Pt$_{2}$AgCo$_{3}$Sb$_{6}$ [R$\bar{3}$, #148] was studied in PBEsol, where its average DOS within approximately ±0.4 eV of the Fermi level equals 0.596 states/eV per atom.

Ag$_{2}$MgTeSe$_{4}$ [Imma, #74] (-0.5% (010) biaxial strain) was studied in TM, where its average DOS within approximately ±0.4 eV of the Fermi level equals 0.310 states/eV per atom.

In$_{3}$Rh$_{2}$Ru [I4/mmm, #139] was studied in TM, where its average DOS within approximately ±0.4 eV of the Fermi level equals 0.327 states/eV per atom.

Within LDA, PtTi$_{2}$HfSe$_{8}$ [P2/m, #10] is found to have an average DOS within approximately ±0.4 eV of the Fermi level of 0.368 states/eV per atom.

LuSe5 [Cmcm] was studied in rev-vdW-DF2, where its average DOS within approximately ±0.4 eV of the Fermi level equals 0.515 states/eV per atom.

Within LDA, Ag2NiGeSe4 [I-4] (spins alternating (001) planes) is found to have an average DOS within approximately ±0.4 eV of the Fermi level of 0.627 states/eV per atom and a largest local magnetic moment (spin contribution) of 0.000 Bohr magnetons.

MoTiSe$_{2}$Te$_{2}$ [C2/m, #12] was studied in rev-vdW-DF2, where its average DOS within approximately ±0.4 eV of the Fermi level equals 0.720 states/eV per atom.

Within PBEsol, Ni$_{2}$Np [R$\bar{3}$m, #166] (ε_[0001] = +1%, uniaxial) is found to have an average DOS within approximately ±0.4 eV of the Fermi level of 1.946 states/eV per atom.

Within HSE06, Ta3Pb [I-42m] (-1.5% biaxial strain in the (110) plane) is found to have an average DOS within approximately ±0.4 eV of the Fermi level of 0.429 states/eV per atom, a total energy per atom referenced to zero strain of 8.540 meV/atom and a mean in-plane stress σ$_{∥}$ (positive = tensile) of -4.598 GPa.

NbW2Mo8 [C2/m] (+2.4% biaxial strain in the (001) plane, other dimensions held) was studied in PBEsol, where its average DOS within approximately ±0.4 eV of the Fermi level equals 0.587 states/eV per atom, its total energy per atom referenced to zero strain equals 31.34 meV/atom and its mean in-plane stress σ$_{∥}$ (positive = tensile) equals 13.44 GPa.

Within r2SCAN, Al$_{2}$CoIr$_{2}$VTi$_{2}$ [I222, #23] is found to have an average DOS within approximately ±0.4 eV of the Fermi level of 0.239 states/eV per atom, a spin polarization near E$_{F}$ of 16.85 %, a largest local magnetic moment (spin contribution) of 2.176 Bohr magnetons and a total energy with respect to the P$\bar{4}$m2 configuration with 100% unlike-atom pairs of 46.52 meV/atom.

SnSeTe [P-3m1] was studied in rev-vdW-DF2, where its average DOS within approximately ±0.4 eV of the Fermi level equals 0.509 states/eV per atom.

Within PBEsol, Ni$_{2}$Cu$_{2}$TeO$_{6}$ [C2/m, #12] is found to have an average DOS within approximately ±0.4 eV of the Fermi level of 0.279 states/eV per atom, a spin polarization near E$_{F}$ of 21.82 % and a largest local magnetic moment (spin contribution) of 1.461 Bohr magnetons.

Within PBEsol, Fe2Pt5Zn [I4/mmm] (spins ferromagnetic) is found to have an average DOS within approximately ±0.4 eV of the Fermi level of 0.764 states/eV per atom, a spin polarization near E$_{F}$ of -7.03 % and a largest local magnetic moment (spin contribution) of 2.887 Bohr magnetons.

La$_{2}$AsSe [C2/c, #15] was studied in r2SCAN+SOC, where its average DOS within approximately ±0.4 eV of the Fermi level equals 0.416 states/eV per atom.

Within GAM, Co4CuSe8 [F-43m] (-0.5% biaxial strain in the (111) plane) is found to have an average DOS within approximately ±0.4 eV of the Fermi level of 0.707 states/eV per atom, a total energy per atom referenced to zero strain of 0.233 meV/atom and a mean in-plane stress σ$_{∥}$ (positive = tensile) of -0.332 GPa.

In$_{2}$Cu$_{2}$Ni$_{2}$TiHf [P$\bar{4}$m2, #115] (P$\bar{4}$m2 ordered phase, 100% dissimilar pairs) was studied in r2SCAN, where its average DOS within approximately ±0.4 eV of the Fermi level equals 0.472 states/eV per atom.

Within PBEsol, VTiMnSe$_{4}$ [Cm, #8] (spiral order, spins rotating in 90° steps) is found to have an average DOS within approximately ±0.4 eV of the Fermi level of 0.693 states/eV per atom, a largest local magnetic moment (spin contribution) of 3.463 Bohr magnetons and an energy relative to the ferromagnetically initialized state of -11.10 meV per Mn atom.

Within r2SCAN, CoRuAcO$_{6}$ [P312, #149] is found to have an average DOS within approximately ±0.4 eV of the Fermi level of 0.322 states/eV per atom, a spin polarization near E$_{F}$ of 92.23 % and a largest local magnetic moment (spin contribution) of 1.666 Bohr magnetons.

Within LDA, Au$_{2}$NiPd$_{3}$ [P4/mmm, #123] (without spin polarization) is found to have an average DOS within approximately ±0.4 eV of the Fermi level of 1.285 states/eV per atom.

VTiHf$_{2}$O$_{8}$ [C2/m, #12] was studied in PBEsol, where its average DOS within approximately ±0.4 eV of the Fermi level equals 0.282 states/eV per atom, its spin polarization near E$_{F}$ equals 94.60 % and its largest local magnetic moment (spin contribution) equals 0.964 Bohr magnetons.

Sn$_{3}$In$_{3}$Ni$_{4}$ [P2/c, #13] was studied in LDA, where its average DOS within approximately ±0.4 eV of the Fermi level equals 0.422 states/eV per atom.

Within PBEsol, orthorhombic dichromium boride (under biaxial strain of +3.6% in the (001) plane, other dimensions fixed) is found to have an average DOS within approximately ±0.4 eV of the Fermi level of 0.872 states/eV per atom, a total energy per atom referenced to zero strain of 51.55 meV/atom and a mean in-plane stress σ$_{∥}$ (positive = tensile) of 23.03 GPa.

Within BEEF-vdW, ZnPtCoO$_{4}$ [Imma, #74] is found to have an average DOS within approximately ±0.4 eV of the Fermi level of 0.474 states/eV per atom, a spin polarization near E$_{F}$ of -57.77 % and a largest local magnetic moment (spin contribution) of 2.535 Bohr magnetons.